DFT results

DFT-PBE gives Y3LuO6 (R3, #146) (remark: doubtful) a reciprocal of the direction-averaged inverse hole effective mass of 2.629 m_0.
DFT-r2SCAN predicts that the neutral W vacancy (V_W) in TaWSi4 (C2/m, #12) (36 atoms/cell) has an average outward displacement of the defect's nearest neighbors of -0.042 Å and a maximum displacement of a host atom from its unrelaxed position of 0.095 Å.
DFT (LDA) predicts that W substituting for Nb (next to 4 C and 1 N) in Nb2Cr2CN (P4mm) (1 in 8) has an average DOS within approximately ±0.4 eV of the Fermi level of 0.445 states/eV per atom.
HSE06@PBE gives Al2Si2O7 (C2/c) a theoretical VBM–CBM gap of 7.1 eV.
DFT-PBE predicts that NaPd3O4 (Pm-3n, #223) has an average DOS within approximately ±0.4 eV of the Fermi level of 0.493 states/eV per atom.
DFT-r2SCAN gives the (11-20) surface of Al2PAs (R3m) (7.9 Å film) an electron affinity of 4.3 eV.
DFT-PBEsol predicts that an isolated sheet of Sn2Ge2S4Te3Se (remark: doubtful) has an average DOS within approximately ±0.4 eV of the Fermi level of 0.251 states/eV per atom.
DFT (LDA) predicts that a B substitutional on C (B_C) (site 5 of 5) in Sn6C5Ge (P3m1, #156) (substitution level 1/15) (remark: doubtful: it includes the strain energy of another functional's geometry) has a substitution energy E_sub of -1.1 eV.